Calculated properties

compound	space group	case	theory	remark	A_iso(¹¹⁵In) [MHz]	¹¹⁵In dipolar hyperfine coupling T (A∥ = A_iso + 2T) [MHz]
monoclinic indium gallium zinc oxide	P2/m, No. 10	pair made of the Ga vacancy and Hf substituting for In (V_{Ga}–Hf_{In}), Ga and Zn ordered in rows, charge -1, spin 1/2, on the In site with 6 O at a mean 2.19 Å, about C1 symmetry, nucleus: In with 6 O at 2.13 to 2.22 Å, 4.87 Å from the atom with the most spin	r²SCAN on HSE06 geometries	the isotropic part lacks core polarization	-7.31	0.34
bixbyite In2O3	Ia-3	Co on In's site, charge +1, spin 1/2, on the In site with 6 O at a mean 2.18 Å, about S6 symmetry, nucleus: In with 6 O at 2.11 to 2.22 Å, 3.82 Å from the atom with the most spin, mean of 6 alike	DD-PBE0 on HSE06 geometries	the isotropic part lacks core polarization	31.3	0.71